Computed values

Task: estimate the DFT-r2SCAN result for SnNa2O3 (Cmcm).
Answer: net moment 0.00 μB/atom

Q: What does rev-vdW-DF2 give for GaSbS3 (Cmc2_1)?
A: The net moment is 0.00 μB/atom.

Q: What does DFT-r2SCAN give for Ga2RuMn (Fm-3m)?
A: The net moment is 0.87 μB/atom.

Task: estimate the DFT-PBEsol result for Sr2RbI5 (I4/mcm).
Answer: net moment 0.00 μB/atom

Task: estimate the DFT-r2SCAN result for MoTa3C4 (Pm-3m).
Answer: net moment 0.00 μB/atom

Task: estimate the DFT-HSE06 result for HgTiO3 (R3c).
Answer: net moment 0.00 μB/atom

Task: estimate the r²SCAN+rVV10 result for Sc9Cs2Te12 (P-31m).
Answer: net moment 0.00 μB/atom

Q: What does r²SCANh give for Ga7Mg16CuAg7TlS32 (P-42m)?
A: The net moment is 0.00 μB/atom.

Q: What does DFT-r2SCAN give for Pt2ReW (Pmm2)?
A: The net moment is 0.00 μB/atom.

Task: estimate the DFT-r2SCAN result for Pt2NiCo (P4/mmm).
Answer: net moment 0.95 μB/atom

Task: estimate the r²SCAN+U+rVV10 result for Fe3O4 (R-3m).
Answer: net moment 0.00 μB/atom
Experimentally, Fe3O4 (magnetite) has a saturation moment per atom of 0.586 μB (saturation moment per formula unit, 0 K).

Q: What does r²SCAN+rVV10 give for LaGdBi30O16Se32 (Pm) (remark: the magnetic order is undecided)?
A: The net moment is 0.09 μB/atom.

Task: estimate the DFT-r2SCAN result for ZrRhIr2PdAu (C2/m).
Answer: net moment 0.00 μB/atom

Task: estimate the DFT-r2SCAN result for MoVZn2RbO8 (R3).
Answer: net moment 0.00 μB/atom

Task: estimate the DFT-PBEsol result for Ca2Th3Ge3 (P63/mcm).
Answer: net moment 0.00 μB/atom

Task: estimate the r²SCAN+rVV10 result for Zr2Hf2RbN5 (R-3m).
Answer: net moment 0.00 μB/atom

Task: estimate the DFT-r2SCAN result for SrLaAlTaO5N (Imm2).
Answer: net moment 0.00 μB/atom

Q: What does DFT-r2SCAN give for In3YS6 (P2_1/m)?
A: The net moment is 0.00 μB/atom.

Q: What does DFT-r2SCAN give for Ir8SnSi13S11 (P1)?
A: The net moment is 0.00 μB/atom.

Q: What does r²SCAN+D4 give for PtNiLa3KTe3 (P-3m1)?
A: The net moment is 0.00 μB/atom.

Q: What does DFT-r2SCAN give for WNb12TlO33 (Pmmm) (remark: the magnetic order is undecided)?
A: The net moment is 0.02 μB/atom.

Task: estimate the DFT-r2SCAN result for Zn29Zr16Li3 (R32).
Answer: net moment 0.37 μB/atom

Q: What does r²SCANh give for Sn4TiO10 (P-1)?
A: The net moment is 0.00 μB/atom.

Task: estimate the r²SCAN+D4 result for trigonal Ge2Sb2Te5.
Answer: net moment 0.00 μB/atom

Task: estimate the DFT-r2SCAN result for Zn4CuBa4Cs2Ge4Si25 (P1).
Answer: net moment 0.00 μB/atom

Q: What does DFT-r2SCAN give for Ir4Re3 (P6_3/m)?
A: The net moment is 0.00 μB/atom.

Q: What does DFT-r2SCAN give for ZrAg2O4 (I4_1/a)?
A: The net moment is 0.00 μB/atom.

Q: What does DFT-r2SCAN give for PbBa3O (Imma)?
A: The net moment is 0.00 μB/atom.

Task: estimate the DFT-PBEsol result for Pt3Ni5 (P3m1).
Answer: net moment 0.53 μB/atom

Task: estimate the r²SCAN+U result for NiMgNd2O6 (P2_1/c) (remark: 4f moments left out).
Answer: net moment 0.00 μB/atom

Q: What does r²SCAN+rVV10 give for CsHfSbTe (R3m)?
A: The net moment is 0.00 μB/atom.

Q: What does DFT-PBEsol give for La2CaO2 (I4/mmm) (remark: the magnetic order is undecided)?
A: The net moment is 0.00 μB/atom.